Simulation summary

Ia-3 Mg3P2(110) on Fm-3m Li2Se(110) by r²SCAN+rVV10 → work of separation W_sep 1.39 J m-2, shortest interatomic distance across the interface 2.46 angstrom, interface dipole 0.403 eV
BL SnP2S6 by r²SCAN+rVV10 → out-of-plane interlayer stiffness 49.6 GPa/nm, interlayer shear force constant per unit area 12.5 GPa/nm, interlayer distance between facing atomic planes 3.21 angstrom
orthorhombic perovskite SrHfO3 (#62) by r2SCAN meta-GGA → shear elastic modulus 97 GPa, Young's modulus of elasticity 243 GPa [experiment: shear modulus = 87.9 GPa (orthorhombic perovskite, ceramic, 298 K, 91% dense, ultrasonic pulse-echo), Young's modulus = 220 GPa (perovskite, polycrystal, 91% dense)]
Co2MnSi(110) contact to B6As(01-12) by r²SCAN+rVV10 with HSE06 band edges (remark: this method failed a lab check: a barrier's change between two metals on one substrate) → n-type barrier height 1.33 eV, p-type barrier height 2.06 eV